Computed values

[HISS] (1 0 0) Pt2Pd2Ni5 surface in C2/m, 5.2 Å thick film: calculated energy gap = 0.00 eV
[WC] cubic Sc2O3, Sn_Sc defect (site 2 of 2), 1-in-16 replacement: net spin magnetic moment per cell = 1 Bohr magnetons, highest spin magnetic moment among all atomic sites = 0.311 Bohr magnetons
[DFT (r2SCAN)] ZnCuS2 in P-4m2 (remark: doubtful: the average over energy may be far from the value at the Fermi level itself, and can even change the other way): DOS within ~0.4 eV of EF = 0.580 states/eV per atom
[hybrid DFT (HSE06)] alpha-NiMoO4 in C2/m, Zn substituting for Ni (site 2 of 2), 1 in 4: calculated widest DOS gap near the Fermi level EF = 4.009 eV, calculated HOMO-LUMO gap = 4.009 eV, net spin magnetic moment per cell = 6 Bohr magnetons, highest spin magnetic moment among all atomic sites = 1.721 Bohr magnetons; vs lab value: undoped NiMoO4 (C2/m): optical gap 2.81 eV (powder, UV-Vis diffuse reflectance)
[DFT (LDA)] (1 0 0) Pb2OF2 surface in P42/nmc, 12.3 Å thick film (remark: doubtful: it includes the strain energy of another functional's geometry): E_surf = 0.43 J/m²
[DFT-PBEsol] Rh3Al4 in R-3m: bulk modulus B0 = 171 GPa
[DFT (r2SCAN)] (1 0 0) WGe2 surface in Pnma, 6.4 Å thick film: WF = 4.95 eV
[DFT-PBEsol] La3O8 in P-31m: volume = 16.7 Å3/atom
[HSE12s] VFeSb in P63/mmc, (11-20) surface, 8.7 Å film: DOS within ~0.2 eV of EF = 0.208 states/eV per atom, spin polarization near the Fermi level = -29.55 %, highest spin magnetic moment among all atomic sites = 3.368 Bohr magnetons
[MS-B86bl] Pd3Al in P4/mbm, Au_Pd defect (site 1 of 3), 1-in-24 replacement: DOS within ~0.4 eV of EF = 0.565 states/eV per atom
[hybrid DFT (HSE06)] β-Si3N4 in P63/m, Nb substituting for Si, 4.17% Nb: calculated widest DOS gap near the Fermi level EF = 2.048 eV, calculated HOMO-LUMO gap = 1.974 eV, net spin magnetic moment per cell = 1 Bohr magnetons; vs lab value: undoped Si3N4 (amorphous): band gap 5.0 eV (298 K)
[PET-OMAD-S (machine-learned potential)] Cs2PdS2 in Cmc21: bulk modulus B0 = 32 GPa